According to HSE06@PBE, a (001) slab of high-temperature clinoenstatite (magnesium metasilicate) (space group C2/c, #15) (9.9 Å thick film) has a theoretical E_g (direct) of 4.908 eV. Measurements on bulk MgSiO3 (enstatite, Pbca) find a band gap of 8.8 eV (300 K, normal-incidence specular reflectance).

According to AM05, a (001) slab of monoclinic lead chromate (10.4 Å thick film) (remark: doubtful) has a theoretical E_g (direct) of 1.864 eV. Experiment gives bulk PbCrO4 (P21/c) a band gap of 2.3 eV.